Task: estimate the DFT-LDA result for Al_Zn⁰ in orthorhombic Cu3ZnAl2 (space group Imma) (relative to the pure elements, supercell of 24 atoms) (remark: doubtful: it includes the strain energy of another functional's geometry).
Answer: formation energy 0.11 eV

Q: What does rVV10 give for a neutral Tl vacancy in TlGeF2Br (space group P-1) (30-atom cell, from the pure elements) (remark: doubtful: this method may have relaxed the cell to another structure than the given one)?
A: The formation energy is 2.60 eV.

Q: What does r2SCAN meta-GGA give for V_Y⁰ in tetragonal Mg3YPd4 (space group P4/mmm) (relative to the pure elements, supercell of 32 atoms)?
A: The formation energy is 3.02 eV.

Q: What does HSE06 hybrid DFT give for V_O⁰ (next to 1 Bi and 2 Cu) in monoclinic Cu2Bi5O12 (space group C2/m) (relative to the pure elements, supercell of 38 atoms) (remark: doubtful: it includes the strain energy of another functional's geometry)?
A: The formation energy is -0.60 eV.

Task: estimate the DFT (PBEsol) result for a neutral Ti-on-Mo antisite in TiMoAlN (space group P-3m1) (32-atom cell, from the pure elements).
Answer: formation energy -2.43 eV

Q: What does AM05 give for V_Se⁰ (site 2 of 4) in triclinic Pb7SnSe8 (space group P-1) (relative to the pure elements, supercell of 32 atoms) (remark: doubtful: it includes the strain energy of another functional's geometry)?
A: The formation energy is 2.45 eV.

Q: What does DFT (PBEsol) give for V_O⁰ (site 1 of 3) in monoclinic Sr2CuP2O8 (space group C2/m) (relative to the pure elements, supercell of 26 atoms) (remark: not the ground state)?
A: The formation energy is 4.48 eV.

Task: estimate the r2SCAN meta-GGA result for Sb_Si⁰ in tetragonal Ni9SiSb2 (space group P4/mmm) (relative to the pure elements, supercell of 48 atoms).
Answer: formation energy 1.51 eV